Calculated properties

- CrTi3C2N2 [P4mm], neutral chromium vacancy, periodic cell with 32 atoms: r2SCAN meta-GGA density of states within about 0.4 eV of the Fermi level 0.185 states/eV per atom, spin polarisation near the Fermi level -18.93 %, net spin moment of the cell 2.575 μB, largest spin moment on one atom 2.259 μB
- La2NiCuGe4 [C2], gallium-for-germanium substitution (site 2 of 4), 1-in-16 replacement: r²SCAN+rVV10+SOC density of states within about 0.4 eV of the Fermi level 0.350 states/eV per atom
- A15 Mo3Ge [Pm-3n], Pt substituting for Mo, 1 in 24: DFT (PBEsol) density of states within about 0.4 eV of the Fermi level 0.561 states/eV per atom
- Hf2Nb3MoN6 [Amm2]: DFT (PBEsol) density of states within about 0.4 eV of the Fermi level 0.356 states/eV per atom
- Ti5C4N [R-3m], phosphorus-for-carbon substitution (site 2 of 2), 1-in-16 replacement: HSE12 density of states within about 0.4 eV of the Fermi level 0.172 states/eV per atom
- Pt5SiBi [P4/mmm], neutral bismuth-on-platinum antisite defect (11-fold site), periodic cell with 28 atoms: DFT (PBEsol) density of states within about 0.4 eV of the Fermi level 0.451 states/eV per atom
- RuNiGaAl [Pmmm], Sn substituting for Al, 25% Sn: DFT (PBEsol) density of states within about 0.4 eV of the Fermi level 0.402 states/eV per atom
- La2TiRh4Si3 [C222]: rev-vdW-DF2 density of states within about 0.4 eV of the Fermi level 0.678 states/eV per atom
- Co5InRhNi [Pm]: DFT (PBEsol) density of states within about 0.4 eV of the Fermi level 1.109 states/eV per atom, spin polarisation near the Fermi level -56.25 %, largest spin moment on one atom 1.760 μB, energy of mixing from Co5In2Ni and Co5Rh2Ni in the R3m structure -103.4 meV/atom
- ZnNbF6 [P312], neutral H interstitial, 24-atom cell: DFT (PBEsol) density of states within about 0.4 eV of the Fermi level 0.782 states/eV per atom
- Sc4SiAsS2 [P2/m], Al substituting for Si, 1 in 4: TM density of states within about 0.4 eV of the Fermi level 0.325 states/eV per atom
- LaIr2Al3 [P6/mmm]: DFT (PBEsol) density of states within about 0.4 eV of the Fermi level 0.578 states/eV per atom
- ordered Sn0.5Si1.5GeC [P3m1], neutral carbon vacancy (site 1 of 4), periodic cell with 48 atoms: DFT (PBEsol) density of states within about 0.4 eV of the Fermi level 0.195 states/eV per atom
- MgLaRhGe2 [I-4m2]: DFT (PBEsol) density of states within about 0.4 eV of the Fermi level 0.520 states/eV per atom
- beta-wolfram, manganese at a substitutional site (12-fold site), 1-in-32 replacement: DFT (PBEsol) density of states within about 0.4 eV of the Fermi level 0.492 states/eV per atom, spin polarisation near the Fermi level 5.28 %, net spin moment of the cell 0.983 μB, largest spin moment on one atom 1.147 μB
- Hf5AlPb2 [I4/mcm]: optPBE-vdW density of states within about 0.4 eV of the Fermi level 0.837 states/eV per atom
- La4Pt3AuGe8 [Cm]: r2SCAN meta-GGA (remark: doubtful) density of states within about 0.4 eV of the Fermi level 0.338 states/eV per atom
- Mg3Zr2 [R-3m], cadmium-for-magnesium substitution (next to 9 Mg and 3 Zr), dopant: Cd, 16.7%: r2SCAN meta-GGA density of states within about 0.4 eV of the Fermi level 0.668 states/eV per atom
- Cr2ZnC [P63/mmc]: r²SCAN-L density of states within about 0.4 eV of the Fermi level 0.790 states/eV per atom, spin polarisation near the Fermi level 9.91 %
- ordered MoVS0.5Te3.5 [P3m1], aluminum-for-vanadium substitution (6-fold site), 1-in-6 replacement: r²SCAN+rVV10 density of states within about 0.4 eV of the Fermi level 0.499 states/eV per atom, spin polarisation near the Fermi level 26.03 %, net spin moment of the cell 6.782 μB, largest spin moment on one atom 1.780 μB
- UIrSn [P-62m], neutral uranium vacancy, periodic cell with 27 atoms: r2SCAN meta-GGA density of states within about 0.4 eV of the Fermi level 0.826 states/eV per atom, spin polarisation near the Fermi level 51.01 %, net spin moment of the cell 15.85 μB, largest spin moment on one atom 2.093 μB
- 4Hb-tantalum(IV) sulfide [P63/mmc], bromine-for-sulfur substitution (site 1 of 2), 1-in-24 replacement: r²SCAN+D3(BJ)-ATM density of states within about 0.4 eV of the Fermi level 0.536 states/eV per atom
- YRhPtSi2 [P4/nmm], neutral platinum-on-yttrium antisite defect, periodic cell with 40 atoms: WC density of states within about 0.4 eV of the Fermi level 0.366 states/eV per atom
- AgCu2Cl4 [P-42m]: vdW-DF density of states within about 0.4 eV of the Fermi level 1.243 states/eV per atom